compound	space group	case	theory	remark	net magnetization [μB per atom]	measured
Cu2NiSnO4	P2/m	spins parallel	HSEsol	-	0.2	-
HfReIr₂Co₂Al₂	P-4m2	-	WC	doubtful: the smearing may have much effect on the result	0.0	-
FeRhCo₂	P4/mmm	-	DFT-r2SCAN	-	1.9	-
MnPd	P4/mmm	-0.75% uniaxial strain along [001]	optB86b-vdW	-	0.0	-
C₁₀H₁₂Br₂CuN₄O₂	P-1	at 4 GPa	r²SCAN+D3(BJ)-ATM	-	0.0	-
Na2Mn3Cl8	R-3m	spins parallel	DFT-PBEsol	-	1.2	-
VIr4Co3	I4/mmm	-	BLYP	-	0.3	-
FeIr4Ni2Pd	Pm	-	MGGAC	-	0.9	-
cubic Mn₃Ga	Fm-3m	+1% biaxial strain in the (111) plane	DFT-PBEsol	-	0.0	Mn3Ga (cubic D0_3, Fm-3m): saturation moment per atom = 0.133 μB (film, 300 K, on V-buffered MgO, possible atomic disorder)
Cr₃Ge	Fm-3m	-	r²SCAN-L	-	0.5	-
Ag₂MnSiS₄	I-42m	spins 120° spiral	B3LYP	-	0.0	-
CoPd₅	R32	at 12 GPa	MS-PBEl	-	0.7	-
RhFeNi₂O₆	R3	R3 order with 100% unlike pairs	vdW-DF2	-	0.3	-
H₄MnAs₃NS₆	R3	+0.75% biaxial strain in the (0001) plane	r²SCAN+rVV10	-	0.3	-
FePt9Cu2	P4/mmm	-	DFT-PBEsol	-	0.3	-
Ba₂CaRuSe₆	I4/m	-	DFT-HSE06	-	0.0	-
tetragonal rutile vanadium(IV) oxide	-	-1.5% uniaxial strain along [110]	MN15-L	-	0.3	-
FePdS₂	P-6m2	at 16 GPa	BEEF-vdW	doubtful	0.4	-
Co₂PdSiO₄	Fmm2	-3% biaxial strain in the (001) plane	DFT-PBEsol	-	0.7	-
Y₂FeC	Immm	+1% biaxial strain in the (001) plane, other dimensions held	DFT-r2SCAN	-	0.4	-
Fe₆PtPd	Fm-3m	-	PBEsol+SOC	-	2.1	-
Li₄Co₇O₁₆	P2₁	-	CAM-B3LYP	-	0.4	-
copper(II) niobate	C2/m	-	DFT (LDA)	not the ground state	0.1	-
RuCo₄Ga₃	P4/mmm	-	SOGGA11	doubtful	0.1	-